Computed values

HSE06 predicts that LaGaN<sub>2</sub> (space group No. 122) has a magnetic moment per atom of 0.00 Bohr magnetons per atom.
rev-vdW-DF2 predicts that HfTe (space group No. 187) has a magnetic moment per atom of 0.00 Bohr magnetons per atom.
r²SCAN predicts that Y<sub>2</sub>GaSbO<sub>7</sub> (space group No. 74) has a magnetic moment per atom of 0.00 Bohr magnetons per atom.
r2SCAN+rVV10 predicts that olivine-type Ca<sub>2</sub>SiSe<sub>4</sub> has a magnetic moment per atom of 0.00 Bohr magnetons per atom.
r2SCAN+rVV10 predicts that Li2BC (space group P-6m2) has a magnetic moment per atom of 0.00 Bohr magnetons per atom.
PBEsol predicts that CaIr<sub>2</sub>SiP (space group No. 107) has a magnetic moment per atom of 0.00 Bohr magnetons per atom.
r²SCAN predicts that NaAgNb<sub>2</sub>O<sub>6</sub> (space group No. 26) has a magnetic moment per atom of 0.00 Bohr magnetons per atom.
r2SCAN+rVV10 predicts that Ba2AuBi (space group Fm-3m) has a magnetic moment per atom of 0.00 Bohr magnetons per atom.
r2SCAN+U gives TiOF (space group No. 123) a magnetic moment per atom of 0.00 Bohr magnetons per atom.
r2SCAN+rVV10 gives KSrAu<sub>2</sub>Sb<sub>2</sub> (space group No. 187) a magnetic moment per atom of 0.00 Bohr magnetons per atom.
r2SCAN+D4 gives IrAsTe (space group P213) a magnetic moment per atom of 0.00 Bohr magnetons per atom.
r²SCAN predicts that ordered Na<sub>0.5</sub>Li<sub>1.5</sub>SO<sub>4</sub> (space group No. 143) has a magnetic moment per atom of 0.00 Bohr magnetons per atom.
r2SCAN+rVV10 gives rhombohedral Cs2PtCl3F3 (space group No. 160) a magnetic moment per atom of 0.00 Bohr magnetons per atom.
r²SCAN gives CaZn<sub>2</sub>SiH<sub>2</sub> (space group No. 164) a magnetic moment per atom of 0.00 Bohr magnetons per atom.
r2SCAN+rVV10 gives Zn<sub>2</sub>BeI<sub>6</sub> (space group No. 21) a magnetic moment per atom of 0.00 Bohr magnetons per atom.
r2SCAN+rVV10 predicts that Cs<sub>2</sub>RbBeI<sub>5</sub> (space group No. 140) has a magnetic moment per atom of 0.00 Bohr magnetons per atom.